Calculated properties

| compound | symmetry | case | theory | remark | result |
|---|---|---|---|---|---|
| (2×1)-reconstructed silicon (100) surface with one bromine atom bonded to each dimer atom | - | one impact of a neutral 25 eV H atom, incident along the normal, on a line that passes 0.93 Å from Br 2.1 Å above the top and 0.70 Å from Si at the top, slab at 0 K, at the moment of the greatest force on the projectile | r²SCAN molecular dynamics | the slab is thin for this impact; one trajectory, not a mean | depth of the projectile relative to the highest host atom (positive below, negative above) -2.33 Å |
| non-crystalline In2O3 | - | In atom (bonded to 6 O at 2.05 to 2.31 Å), defect-free, quenched sample 4 | r²SCAN with semicore states | such values missed their lab check, which had only other elements; a learned potential made the glass | ¹¹⁵In C_Q -168 MHz |
| amorphous Si3N4 with 4.3 NH2 and 4.3 NH per nm² | - | PH3 adsorbed, 1.16 nm² cell | transition-state theory on rev-vdW-DF2//r²SCAN+rVV10 | not checked against measurements; one patch of a glass that a learned potential made; the slab has a lower form | Arrhenius activation energy for molecular desorption (250 °C) 0.20 eV; log10 k_des (k_des in s⁻¹) for desorption of the intact molecule at 150 °C 12.5; log10 k_des (k_des in s⁻¹) for desorption of the intact molecule at 250 °C 13.0 |
| HfCl4 on fluorinated wurtzite ZnO(10-10) with 11.9 F/nm² | - | coverage 0.75 per nm², reacted: split into HfCl3 (on F, O and Zn) and Cl (on Zn), 1 Hf-Cl bond opened | rev-vdW-DF2//r²SCAN+rVV10 | not checked against measurements; the surface is metastable, as it has a lower form; other products may be lower | ΔE_ads, reactive, from the gas phase (exothermic < 0) -2.25 eV |
| Li3Pd | Fm-3m | - | RPBE + Boltzmann transport with electron-phonon scattering | the same calculation in r2SCAN missed its lab check | electron-phonon resistivity ρ_e-ph at T = 295 K 10.5 μΩ-cm; phonon-limited electron mean free path at 295 K, calculated as ρλ divided by the phonon-limited resistivity 13.0 nm |
| clean TiN(100) surface | - | MoO2Br2 adsorbed on a full inhibitor layer of bis(dimethylamino)dimethylsilane (bound by SiMe2(NMe2)2 → SiC4H12N* + C2H6N*; 1.1 per nm²), less one molecule per cell,, 1.78 nm² cell | transition-state theory on optB88-vdW//r²SCAN+rVV10 | not checked against measurements; its electronic state is in doubt; with estimated vibrations | Arrhenius activation energy for molecular desorption (400 °C) 4.51 eV; log10 k_des (k_des in s⁻¹) for desorption of the intact molecule at 250 °C -24.4; log10 k_des (k_des in s⁻¹) for desorption of the intact molecule at 400 °C -14.7; log10 k_des (k_des in s⁻¹) for desorption of the intact molecule at 550 °C -8.6 |
| dimerized Si0.5Ge0.5(100) (2×1) precovered with one H per dimer atom and loaded with an additional 0.8 HCl per nm² | - | recoil ejection of SiH2 from the surface, kick along the outward normal to the group SiH2 as a whole, which has 2 Si-Si bonds to the surface and whose Si lies 1.84 Å below the highest atom, 1.22 nm² cell at 0 K | r²SCAN molecular dynamics | not checked against measurements; the threshold for a recoil of one of its atoms alone could be quite different | threshold energy for recoil ejection 6.04 eV; recoil threshold energy normalised by the frozen-atom removal energy 1.18 |
| the reaction CHC(O)CHCO* → CC(O)CHCO* + H* on Ru(10-11) | - | - | optB88-vdW//rev-vdW-DF2 | the same calculation in rev-vdW-DF2 missed its lab check | activation barrier relative to the adsorbed reactant 0.59 eV |
| gas-phase abstraction reaction of PtCl2(CO)2 with SiH3 to give PtCl(CO)2 and SiH3Cl | - | - | ωB97M-V//ωB97X-D3(BJ) | - | quantum tunnelling correction factor at 100 °C from the Eckart model for the highest transition state 1; quantum tunnelling correction factor at 200 °C from the Eckart model for the highest transition state 1; quantum tunnelling correction factor at 300 °C from the Eckart model for the highest transition state 1; quantum tunnelling correction factor at 400 °C from the Eckart model for the highest transition state 1 |
| a-InGaZnO (In:Ga:Zn = 2:1:1) | - | O atom (bonded to 1 In, 1 Ga and 1 Zn; 2.04 Å from the defect) at interstitial H (charge -1; as a hydroxyl; nearest metals In at 2.5 Å, In at 2.7 Å, Zn at 2.7 Å, In at 2.8 Å and Ga at 3.0 Å) | HSE06 on r²SCAN geometries | such values missed their lab check; a learned potential made the glass; metals trap two of the electrons, and in HSE06 such forms are almost never as stable as charge +1; includes a lasting rearrangement of the glass | ¹⁷O NMR quadrupolar coupling parameter C_Q 4.26 MHz |
| bare W(110) | - | reaction [C2H5O]* + Mo(PhEt)2 → [C2H5O]Mo(PhEt)* + PhEt (Mo(PhEt)2 = bis(ethylbenzene)molybdenum) at a full inhibitor layer of ethanol (bound by EtOH → C2H5O* + ½ H2; 6.7 per nm²), 1.48 nm² cell, gas at 10 Pa | transition-state theory on rev-vdW-DF2//r²SCAN+rVV10 | not checked against measurements; from a constrained structure, not a true saddle; its electronic state is in doubt; with estimated vibrations | log k (base 10, k in s⁻¹) for the surface reaction from the adsorbed state at 250 °C -43.2 |
| HNEt2 adsorbed on bare CoSi2(111), ending in a Si-Co-Si trilayer | - | coverage 0.91 per nm², intact | r²SCAN+rVV10 | - | shortest adsorbate–surface N–Si distance 1.97 Å; maximum change in C–N bond length upon adsorption 0.053 Å; maximum change in C–H bond length upon adsorption -0.015 Å |
| benzaldehyde adsorbed on bare α-MoO3(010) | - | coverage 0.77 per nm², intact | rev-vdW-DF2//r²SCAN+rVV10 | - | energy of adsorption, negative when adsorption is favorable -0.38 eV |
| a single Mo adatom on Co(0001) | - | - | RPBE | functionals disagree on its spin | shortest interatomic distance to Co at the equilibrium adsorption site (lowest in energy) 2.23 Å; height above the topmost atom of the clean surface at the most stable adsorption site 1.64 Å; Bader charge at the most stable site 0.37 e; abs(m_s) of the adatom from Hirshfeld partitioning, lowest-energy adsorption site 0.95 μ_B; E_hcp − E_fcc -0.278 eV |
| gas-phase dissociative ionization e⁻ + GeH2(py) → GeH(py) + H⁺ + 2 e⁻ | - | py: pyridine | PBE0-D3(BJ)//ωB97X-D3(BJ) | not checked against measurements | reaction threshold energy from thermochemistry at 0 K 16.34 eV |
| vapor-phase conversion of SiBr4 and SiH2Cl2 into SiBr3Cl and SiH2BrCl by exchange of ligands | - | - | transition-state theory with Eckart tunneling on CCSD(T)//ωB97X-D3(BJ) | not checked against measurements; its basis overbinds saddles with such heavy atoms, so the barrier is probably too low | log₁₀ of the second-order rate constant (cm³ molecule⁻¹ s⁻¹) in the infinite-pressure limit at 100 °C -41.5; log₁₀ of the second-order rate constant (cm³ molecule⁻¹ s⁻¹) in the infinite-pressure limit at 200 °C -35.7; log₁₀ of the second-order rate constant (cm³ molecule⁻¹ s⁻¹) in the infinite-pressure limit at 300 °C -31.9; log₁₀ of the second-order rate constant (cm³ molecule⁻¹ s⁻¹) in the infinite-pressure limit at 400 °C -29.2 |